First-principles data

Calculations on Cd substituting for Ag in CsAgTeS3 (P21/c) (1 in 4) with DFT (LDA) (remark: doubtful: it includes the strain energy of another functional's geometry) yield an energy of substitution of -0.29 eV.
Calculations on a neutral Si-on-Ge antisite defect (Si_Ge) (next to 4 Si) in ordered Sn₀.₃₇₅Ge₀.₂₅Si₀.₃₇₅ (P3m1, no. 156) (32 atoms per supercell, pure elements as reference) with optPBE-vdW (remark: doubtful: it includes the strain energy of another functional's geometry) yield an E_f of 0.03 eV.
Calculations on the (11-20) Ag₄CuIn₃ surface (P3m1, no. 156) (film thickness 6.1 Å) with DFT-r2SCAN yield an E_surf of 0.59 J m⁻².
With DFT-HSE06, we obtain for the (100) Ba₂SrAg surface (Pnma, no. 62) (film thickness 4.2 Å) a mean density of states in a window of roughly ±0.2 eV centred on E_F of 0.985 states/eV per atom.